DFT results

Calculations on an iridium dopant on a silicon site (IrSi) in alpha-quartz O2Si (P3221, trigonal) (charge -3, spin 1, about C1 symmetry) with r2SCAN on HSE06 geometries (remark: the ground state is unsure) yield a net unpaired spin on all iridium atoms combined of 1.43 electrons, a net unpaired spin on all oxygen atoms combined of 0.55 electrons and a net unpaired spin on all silicon atoms combined of 0.02 electrons.